compound & system & functional & remark & initial-state ΔBE(O 1s) vs. the O mean in the defect-free film [eV] & initial-state O 1s core-level binding energy shift relative to the same atom in the defect-free structure [eV] \\
\hline
amorphous InGaZnO4 of low density (4.75 g/cm³) & O atom (neighbours Zn at 1.86 Å (which has 3 O), Zn at 1.90 Å (4 O), In at 2.16 Å (6 O); 2.95 Å from the defect) at an O vacancy holding one H (charge -1; as H on metal; the missing O was bonded to 1 In and 2 Ga; nearest metals Ga at 1.6 Å, Ga at 1.8 Å, In at 2.3 Å, Zn at 3.2 Å and Zn at 3.2 Å) & DFT (r2SCAN) & not checked against measurements; a learned potential made the glass; metals trap two of the electrons, and in HSE06 such forms are almost never as stable as charge +1; without the cell's charged background, about 0.2 eV higher per unit of positive charge; with the core hole its sign may differ & -0.41 & -1.00 \\